Calculated properties

r2SCAN gives Ru substituting for Cu at the (101)[010] symmetric tilt grain boundary in θ-CuAl2 (most stable site, one solute atom per 0.92 nm²) (remark: a lower structure of the clean boundary exists) a shortest Ru-Al distance from the solute of 2.41 Å, a shortest Ru-Cu distance from the solute of 2.50 Å, a Bader charge of the Ru solute of -4.29 e and a Voronoi volume of the Ru solute of 12.2 Å³.